1. C11H13N3O3 (P2_1): r2SCAN+rVV10 electron m* (∥ a) 5.2 m_e, electron mass parallel to the b-axis 26 m_e
2. TiPdZn (P-62m): r²SCAN volume magnetization μ_0M 0.17 T, spin polarization ratio at the Fermi level -3 %